Computed values

Q: What does optB88-vdW give for tetragonal Fe5Ir (101) in P4/mmm (thickness t = 10.7 Å)?
A: The magnetization M is 2.35 Bohr magnetons per atom.

Task: estimate the SOGGA result for a two-dimensional structure of trigonal CoS2O6F2 in P-3 (number of layers: 2).
Answer: magnetization M 0.27 Bohr magnetons per atom

Q: What does WC give for CeTiGe in I4/mmm?
A: The magnetization M is 0.34 Bohr magnetons per atom.

Q: What does rev-vdW-DF2+SOC give for orthorhombic VS2 in Cmce?
A: The magnetization M is 0.23 Bohr magnetons per atom.